First-principles data

crystal & system & method & remark & log10 of the rate per empty site in s⁻¹ for gas-phase reactant at 1 Torr crossing the barrier at 25 °C & log10 of the rate per empty site in s⁻¹ for gas-phase reactant at 1 Torr crossing the barrier at 250 °C & log10 of the rate per empty site in s⁻¹ for gas-phase reactant at 1 Torr crossing the barrier at 600 °C & common logarithm of the elementary-step rate constant in s⁻¹ at 25 °C, referenced to the adsorbed state & common logarithm of the elementary-step rate constant in s⁻¹ at 250 °C, referenced to the adsorbed state & common logarithm of the elementary-step rate constant in s⁻¹ at 600 °C, referenced to the adsorbed state \\
\hline
Si(100)-(2×1) with one OH and one H on each dimer, all OH on the same side of the dimer row & etch step (*Si)2(*SiH)Si(OH) + HBr(g) → (*Si)2SiBr(OH) + *SiH2 (HBr breaking the Si-Si dimer bond), 1.18 nm² cell & transition-state theory on ωB97M-V//r²SCAN+rVV10 with a CCSD(T) cluster correction & r2SCAN+rVV10 missed its lab check on barriers & -11.0 & -5.2 & -2.0 & -6.4 & 2.0 & 6.4 \\
hydroxylated low-cristobalite SiO$_{2}$(101) with 4.9 non-geminal silanols per nm² & etch step (*O)3SiF + HCl(g) → (*O)2SiClF + *OH (HCl breaking the Si-O back bond), 1.63 nm² cell & transition-state theory on HSE06-D3(BJ)//r²SCAN+rVV10 & r2SCAN+rVV10 missed its lab check on barriers & -17.5 & -9.1 & -4.5 & -15.4 & -3.7 & 2.5 \\